Calculations on vacancy-mediated Os diffusion in ZrB2 (P6/mmm) (substitutional on the Zr site, paired with V_Zr) with DFT (r2SCAN) yield a Bader charge on Os at the saddle point of -0.23 e, a transition-state osmium magnetic moment of 0 μB, a transition-state relaxation volume of -2.0 Å³, a shortest Os-B interatomic distance at the saddle point of 2.29 Å and a shortest Os-Zr interatomic distance at the saddle point of 2.64 Å.

Calculations on Os migration by the vacancy mechanism in NbB2 (P6/mmm) (on Nb's site, paired with a vacancy of Nb) with DFT (r2SCAN) yield an osmium Bader net charge in the minimum-energy state of 0.08 e, an Os magnetic moment in the lowest-energy configuration of 0 μB, a defect-induced volume change upon relaxation, lowest-energy state of -4.9 Å³ and a shortest Os-B distance in the lowest-energy state of 2.15 Å.